Calculated properties

gas-phase dissociative ionization e⁻ + Al(EtCp)Me → AlMe⁺ + EtCp + 2 e⁻; PBE0-D3(BJ)//ωB97X-D3(BJ) (remark: not checked against measurements); thermochemical threshold E_th(0 K) 9.73 eV
clean (0001) face of Al2O3 in the alpha phase, surface Al atom (bonded to 3 O, and to O of the adsorbate; 0.4 Å above the adsorbate-free surface's top heavy atom) beside reacted AlMe2(OiPr) (split into C4H10AlO (on Al and O) and CH3 (on Al)), at a coverage of 0.73/nm²; PBEsol ΔSCF on r2SCAN+rVV10 geometries (remark: its lab check passed, but had no case like this; its calibration, in a metal, may not carry over; other products may be lower); Al 2p3/2 binding energy (referenced to the vacuum level of the adsorbate-free surface, calibrated to one measured line) 78.80 eV
Nb5N6 in P63/mcm; RPBE//rev-vdW-DF2 (remark: not checked against measurements); Gibbs formation energy at 200 °C under 1 bar N2, from solid Nb, harmonic phonons -0.662 eV atom⁻¹; Gibbs formation energy at 300 °C under 1 bar N2, from solid Nb, harmonic phonons -0.609 eV atom⁻¹; Gibbs formation energy at 400 °C under 1 bar N2, from solid Nb, harmonic phonons -0.556 eV atom⁻¹
gaseous AlHMe, name: hydrido(methyl)aluminium; binary-encounter-Bethe (BEB) theory on Hartree-Fock orbitals with an ωB97M-V threshold (remark: not checked against measurements); Maxwell-averaged electron ionisation rate coefficient ⟨σv⟩ at T_e = 2 eV 7.2e-16 m³/s; Maxwell-averaged electron ionisation rate coefficient ⟨σv⟩ at T_e = 3 eV 3.6e-15 m³/s; Maxwell-averaged electron ionisation rate coefficient ⟨σv⟩ at T_e = 5 eV 1.7e-14 m³/s; Maxwell-averaged electron ionisation rate coefficient ⟨σv⟩ at T_e = 10 eV 6.6e-14 m³/s